Simulation summary

BEEF-vdW on rev-vdW-DF2 geometries predicts that an ordered monolayer of the amine C4H11N (R-NH2 → RNH2*, R = butyl) on clean alpha-Al2O3 (0001) (2.56 molecules per square nanometre, with 1 in the computational cell) (remark: not checked against measurements) has a monolayer formation energy per molecule from the uncoated substrate and the vapor (negative values favorable) of -1.88 eV.
BEEF-vdW on rev-vdW-DF2 geometries gives an ordered monolayer of the alcohol C18H38O (R-OH → RO* + H*, R = octadecyl, H* on a surface anion) on bare monoclinic HfO2(001) (3.79 molecules per nm², 1 per cell) (remark: not checked against measurements) a monolayer formation energy per molecule from the uncoated substrate and the vapor (negative values favorable) of -2.69 eV.
optB88-vdW on rev-vdW-DF2 geometries predicts that an ordered monolayer of the thiol C11H24OS (R-SH → RS* + ½ H2, R = 11-hydroxyundecyl) on bare Cu(111) (4.55 molecules per nm², 1 per cell) (remark: not checked against measurements; without the metal adatoms that real thiolates bind) has a monolayer formation energy per molecule from the uncoated substrate and the vapor (negative values favorable) of -2.45 eV.
r2SCAN+rVV10 on rev-vdW-DF2 geometries gives an ordered monolayer of the thiol C6H5F9S (R-SH → RS* + ½ H2, R = 1H,1H,2H,2H-perfluorohexyl) on pristine Mo(110) (2.86 molecules per square nanometre, with 1 in the computational cell) (remark: not checked against measurements) a monolayer formation energy per molecule from the uncoated substrate and the vapor (negative values favorable) of -3.17 eV and a WF of the uncoated surface of 4.76 eV.
rev-vdW-DF2 gives an ordered monolayer of the alcohol C18H38O (R-OH → RO* + H*, R = octadecyl, H* on a surface anion) on TiO2(101) (anatase, clean surface) (3.45 molecules per square nanometre, with 2 in the computational cell) (remark: not checked against measurements; protons moved, so the layer isn't quite the equation's product) a monolayer formation energy per molecule from the uncoated substrate and the vapor (negative values favorable) of -2.41 eV and a reaction energy per unit area relative to the uncoated surface and gas-phase molecules (negative = favorable) of -8.3 eV/nm².
BEEF-vdW on rev-vdW-DF2 geometries gives an ordered monolayer of the alcohol C4H10O (R-OH → RO* + ½ H2, R = butyl) on bare Ru(0001) (3.97 molecules per nm², 1 per cell) (remark: not checked against measurements) a monolayer formation energy per molecule from the uncoated substrate and the vapor (negative values favorable) of -0.73 eV and a WF of the uncoated surface of 5.23 eV.
rev-vdW-DF2 predicts that an ordered monolayer of the carboxylic acid C19H38O2 (R-COOH → RCOO* + H*, R = octadecyl, H* on a surface anion) on clean Cu2O(111) (3.23 molecules per square nanometre, with 1 in the computational cell) (remark: not checked against measurements; a non-stoichiometric surface may be more stable; protons moved, so the layer isn't quite the equation's product; includes a rearrangement of the surface) has a monolayer formation energy per molecule from the uncoated substrate and the vapor (negative values favorable) of -2.88 eV and a reaction energy per unit area relative to the uncoated surface and gas-phase molecules (negative = favorable) of -9.3 eV/nm².